## CsCdCl2Br (P4/mmm)
r2SCAN+D4 results
average high-frequency dielectric constant: 3.361
orientationally averaged refractive index in the long-wavelength limit: 1.833
birefringence Δn (ne − no): 0.048

## LiPd5As (P4/mmm)
hybrid DFT (HSE06) results
remark: without LO-TO splitting
highest phonon wavenumber at q = 0 (without LO–TO splitting): 311 1/cm